Relaxed structures from a DFT study of rock-salt MgO with 1 Ti for Mg and 1 Mg vacancy in 16 formula units; lowest arrangement found, stress-free

They can include metastable forms, forms that only their symmetry keeps from distorting, and reference structures, such as a clean host or a free molecule. Many lattices were held, and may come from another functional. Learned potentials proposed many of the starting structures, and made any amorphous part.

A crystal, started in the rock salt structure (Mg14TiO16), relaxed in PBEsol with the lattice free:
{"group": "I4/mmm", "cell": {"a": 8.414, "c": 8.453}, "sites": [["Mg", "4c", 0, 0.5, 0], ["Mg", "8h", 0.2414, 0.2414, 0.5], ["Mg", "16n", 0, 0.2491, 0.2584], ["O", "4d", 0, 0.5, 0.25], ["O", "4e", 0, 0, 0.2276], ["O", "8f", 0.25, 0.25, 0.25], ["O", "8i", 0, 0.2373, 0], ["O", "8j", 0, 0.2654, 0.5], ["Ti", "2a", 0, 0, 0]]}

A crystal, started in the rock salt structure (Mg14TiO16), relaxed in r2SCAN+rVV10 with the lattice free:
{"group": "I4/mmm", "cell": {"a": 8.371, "c": 8.411}, "sites": [["Mg", "4c", 0, 0.5, 0], ["Mg", "8h", 0.2411, 0.2411, 0.5], ["Mg", "16n", 0, 0.2492, 0.2586], ["O", "4d", 0, 0.5, 0.25], ["O", "4e", 0, 0, 0.2285], ["O", "8f", 0.25, 0.25, 0.25], ["O", "8i", 0, 0.2383, 0], ["O", "8j", 0, 0.2652, 0.5], ["Ti", "2a", 0, 0, 0]]}

A crystal, started in the rock salt structure (Mg14TiO16), relaxed in LDA with the lattice free:
{"group": "I4/mmm", "cell": {"a": 8.317, "c": 8.357}, "sites": [["Mg", "4c", 0, 0.5, 0], ["Mg", "8h", 0.2413, 0.2413, 0.5], ["Mg", "16n", 0, 0.2491, 0.2584], ["O", "4d", 0, 0.5, 0.25], ["O", "4e", 0, 0, 0.2284], ["O", "8f", 0.25, 0.25, 0.25], ["O", "8i", 0, 0.2381, 0], ["O", "8j", 0, 0.2651, 0.5], ["Ti", "2a", 0, 0, 0]]}
